Computed values

When H in an interstitial position adjacent to the C self-interstitial in cubic diamond (carbon) is calculated with r²SCAN, the binding energy (positive if they attract) (C_i(0) + H_i(+1) → C_i–H_i(+1)) is 3.32 eV, the binding energy (positive if they attract) (C_i(0) + H_i(0) → C_i–H_i(0)) is 3.70 eV and the binding energy (positive if they attract) (C_i(0) + H_i(-1) → C_i–H_i(-1)) is 3.37 eV. We ran r²SCAN on a CaMgGe(101) slab (Pnma) (terminated by CaGe over Ca, from the bulk band edges) and found that its ionization potential is 2.9 eV. We ran r²SCAN on the (102) surface of NiSi3P4 (I-42m) (ending in NiSi3P4 over NiSi3P4) and found that its surface energy is 0.9 J/m². We ran HSE on a N-on-Ge antisite defect in magnesium germanium nitride (Cm) (Wyckoff site 2a, x = 0.5, y = 0, z = 0.51) and found that its transition level above valence band (+1/0) is 0.79 eV, its transition level below conduction band (+1/0) is 1.97 eV, its transition level above valence band (0/-1) is 1.61 eV and its transition level below conduction band (0/-1) is 1.15 eV.